Calculated properties

TASK on r2SCAN geometries run on β-Ga2O3 (C2/m) with Mn on 4.17% of the Ga sites (1.6×10²¹ cm⁻³), periodic array of neutral dopants, site beside 6 O, at the undoped r2SCAN lattice, site symmetry m, no spin-orbit coupling (remark: not checked against measurements; another form is close in energy, and other methods may prefer it) finished: band centre of the lowest spin-minority Mn d band within the conduction band, measured from the valence band maximum = 5.22 eV, bottom of the lowest minority-spin Mn d level in the conduction band, above the valence band edge = 5.05 eV, top of the lowest minority-spin Mn d level in the conduction band above the valence band edge = 5.38 eV, occupation of the lowest minority-spin Mn d level in the conduction band = 0.0 %, fraction on Mn of the lowest Mn d level in the minority-spin conduction band = 89 %